Calculated properties

[PBEsol+SOC] Fe4RuIrAl6 (No. 139) (remark: doubtful: the cell and its end members may not have kept one structure): energy of mixing ΔE_mix (reference states: Fe2IrAl3 and Fe2RuAl3, both in space group P4/mmm) = -7.633 meV atom⁻¹